Calculated properties

When monoclinic barium platinum phosphide (BaPt2P3) (P2_1/c) is calculated with HSE06 with spin–orbit coupling, the Seebeck coefficient S (undoped, DOS scattering, 300 K) is 641 μV/K, the Seebeck coefficient S (undoped, DOS scattering, 600 K) is 293 μV/K and the Seebeck coefficient S (undoped, DOS scattering, 900 K) is 137 μV/K.